Task: estimate the LC-ωPBE-D3(BJ)/SMD//B3LYP-D4 result for the aqueous cleavage of the Si-O bond of Si(CH2SiH3)(OH)2-OSiH3 (a cluster model of a low-k film or a silane's monolayer) by OH⁻ (3 further explicit waters, etchant at 1 mol/L, associative path) (remark: this method missed its lab check).
Answer: ΔGRC relative to isolated reactants (T = 25 °C) -14.5 kJ mol⁻¹, G_rel of the 1st TS (forming Si–O bond, 25 °C, zero at separated reactants) 54.9 kJ mol⁻¹, Gibbs free energy of the intermediate (adduct) relative to the separated reactants at 25 °C 31.1 kJ mol⁻¹, ΔG‡(TS2) with respect to the separated reactants for Si–O bond scission at 25 °C 45.0 kJ mol⁻¹ and ΔG of the product complex vs. separated reactants (25 °C) -1.9 kJ mol⁻¹

Q: What does ωB97M-V/C-PCM//B3LYP-D4 give for the aqueous cleavage of the Ge-F bond of [GeF5-F]²⁻ by water (3 further explicit waters, in pure water, dissociative path) (remark: this method missed its lab check; continuum solvation is poor at so high a charge)?
A: The ΔGRC relative to isolated reactants (T = 25 °C) is 9.6 kJ mol⁻¹, the Gibbs energy of the first transition state relative to the separated reactants (Ge-F breaks, 25 °C) is 99.8 kJ/mol, the free energy of the bond-cleaved intermediate (no replacement group bound) with respect to the isolated reactants at 25 °C is 97.4 kJ mol⁻¹ and the ΔG of the product complex vs. separated reactants (25 °C) is 32.0 kJ mol⁻¹.